We ran r²SCAN on Hf substituting for Sc in ScAu (Pm-3m) (1 in 16) and found that its energy of substitution is 0.90 eV.